DFT results

HSE06 run on TaSi2 (space group Cmcm, no. 63) finished: DOS near EF (about ±0.2 eV) = 0.323 states/eV per atom
r2SCAN run on CdFe2SiP (space group I4mm, no. 107) finished: enthalpy of formation = -0.03 eV per atom
rigid-ion Morse (force field) run on thortveitite-type Sc2Ge2O7, -1.5% equibiaxial strain in (100) finished: energy difference ΔE with respect to the unstrained lattice = 4.671 meV/atom, avg. in-plane stress (+ = tension) = -4.006 GPa
PBEsol run on Pt2GeO6 (space group C2/m) finished: calculated band gap = 1.44 eV
r2SCAN+D3(BJ) run on N (space group P63/mmc), +4.5% uniaxial strain along [11-20], other dimensions held finished: energy difference ΔE with respect to the unstrained lattice = -1.318 meV/atom, uniaxial stress (+ tensile, − compressive) = 0.227 GPa
r2SCAN run on rock-salt LaO (space group Fm-3m, no. 225), +3% equibiaxial strain in (001) finished: (ρλ)_ab = 9.206 10⁻¹⁶ Ω m², ρλ figure of merit for c-axis transport = 8.649 10⁻¹⁶ Ω m², energy difference ΔE with respect to the unstrained lattice = 24.71 meV/atom, avg. in-plane stress (+ = tension) = 7.218 GPa
PBEsol run on CaCuP (space group P63/mmc) finished: enthalpy of formation = -0.90 eV per atom
r2SCAN run on BaCaNi (space group P2_1/m, no. 11), -2% uniaxial strain parallel to [100] finished: first-shell Ni bond distance (max.) = 2.446 Å, average lateral strain = 0.673 %
SG4 run on ordered LuSBr0.5I0.5 (space group Pmm2, no. 25) (remark: doubtful: it includes the strain energy of another functional's geometry) finished: enthalpy of formation = -1.86 eV per atom
PBEsol run on CaAgPtGe2 (space group I-4m2) finished: D_calc = 8.457 g/cm3, ⟨dNN⟩ = 2.662 Å, a-axis lattice constant = 4.333 Å, unit-cell parameter c = 10.21 Å, mean Ag-site bond distance (CN = 4) = 2.537 Å
PET-OMAD-S (machine-learned potential) run on ordered Cd0.75Mg0.25S0.75Te0.25 (space group R3m, no. 160) finished: shear modulus (VRH average) = 16.12 GPa, Hill-averaged Young's modulus = 43.85 GPa, elastic stiffness coefficient c11 = 77.17 GPa, elastic stiffness coefficient c12 = 41.23 GPa, elastic stiffness coefficient c13 = 37.43 GPa, elastic stiffness coefficient c33 = 84.34 GPa
r2SCAN run on Hf2Si (space group I4/mcm), -2% uniaxial strain along [110] finished: lowest Γ-point phonon frequency excluding acoustic modes (imaginary reported as negative) = 107.5 cm⁻¹